Computed values

[LDA] Sn2Ge2SSe3 (Pm, monoclinic): softest optical mode frequency at q = 0 (negative if unstable) = 36.93 cm-1
[PBE] Ge7Sn (P3m1, trigonal): softest optical mode frequency at q = 0 (negative if unstable) = 37.98 cm-1
[MACE-MPA-0 (machine-learned potential)] InBSb2 (Cm, monoclinic): softest optical mode frequency at q = 0 (negative if unstable) = 47.05 cm-1
[SevenNet-0 (machine-learned potential)] Fe3Al (Fm-3m, cubic): softest optical mode frequency at q = 0 (negative if unstable) = 146.9 cm-1